Computed values

| compound | space group | case | functional | remark | residual resistivity ρ0 [uOhm cm] | residual resistivity per unit defect concentration [μΩ cm per % of sites] |
|---|---|---|---|---|---|---|
| TaC | Fm-3m | randomly placed Al atoms on Ta sites, 2.9 per 100 lattice sites, or 6% of the Ta sites, atoms at rest, averaged over directions | PBEsol + Kubo-Greenwood | not checked against measurements; over 15% unsure, as the sampled cells differ | 12.2 | 4.2 |
| NiSi2 | Fm-3m | randomly placed B atoms on Si sites, 2.9 per 100 lattice sites, or 4% of the Si sites, atoms at rest, averaged over directions | PBEsol + Kubo-Greenwood | not checked against measurements; over 15% unsure, as the sampled cells differ; the extrapolation to zero broadening is over 20% unsure; may be somewhat high, as the method gives the perfect crystal a resistivity too | 4.8 | 1.7 |